{"formula": "Hg2SeTe", "sg": "P-4m2, tetragonal", "xc": "DFT-PBEsol", "lowest optical phonon frequency at Γ (imaginary shown as negative) [cm-1]": 18.44}
{"formula": "HfGe5N8", "sg": "I-4, tetragonal", "xc": "PET-MAD-S 1.6 (machine-learned potential)", "lowest optical phonon frequency at Γ (imaginary shown as negative) [cm-1]": 78.01}
{"formula": "InGaAlP3", "sg": "P3m1, trigonal", "case": "uniaxially strained by -2.25% along [1-100], zero transverse strain", "xc": "DFT-PBE", "lowest optical phonon frequency at Γ (imaginary shown as negative) [cm-1]": 57.74}
{"formula": "hexagonal chromium disilicide", "case": "uniaxially strained by +3% along [0001], zero transverse strain", "xc": "SevenNet-0 (machine-learned potential)", "lowest optical phonon frequency at Γ (imaginary shown as negative) [cm-1]": 115.0}
{"formula": "copper(II) oxide (CuO)", "sg": "P42/mmc, tetragonal", "case": "+1.5% biaxial strain in (001), no Poisson relaxation", "xc": "DFT (LDA)", "lowest optical phonon frequency at Γ (imaginary shown as negative) [cm-1]": 183.5}
{"formula": "fluorite-type cobalt disilicide", "case": "-2% isotropic strain within the (001) plane", "xc": "GFN1-xTB (tight binding)", "lowest optical phonon frequency at Γ (imaginary shown as negative) [cm-1]": 280.3}
{"formula": "Sc5FeN6", "sg": "P-3m1, trigonal", "xc": "PET-OMat-S (machine-learned potential)", "lowest optical phonon frequency at Γ (imaginary shown as negative) [cm-1]": 109.6}
{"formula": "PbNiCl4", "sg": "C2/m", "xc": "rev-vdW-DF2", "lowest optical phonon frequency at Γ (imaginary shown as negative) [cm-1]": 55.42}
{"formula": "Pb2TiRuO6", "sg": "P4/mmm, tetragonal", "xc": "DFT-PBE", "lowest optical phonon frequency at Γ (imaginary shown as negative) [cm-1]": -85.72}
{"formula": "BaSrO2", "sg": "R-3m, rhombohedral", "case": "-3% isotropic strain within the (0001) plane", "xc": "PBEsol+D3(BJ)", "lowest optical phonon frequency at Γ (imaginary shown as negative) [cm-1]": 79.54, "average high-frequency dielectric constant": 4.207}
{"formula": "H2MnO2", "case": "2D sheet, +1% equibiaxial in-plane strain", "xc": "DFT (r2SCAN)", "lowest optical phonon frequency at Γ (imaginary shown as negative) [cm-1]": 221.4}
{"formula": "Pd2Au3Cu2Si3", "sg": "P2/m, monoclinic", "xc": "PET-OMat-S (machine-learned potential)", "lowest optical phonon frequency at Γ (imaginary shown as negative) [cm-1]": 43.07}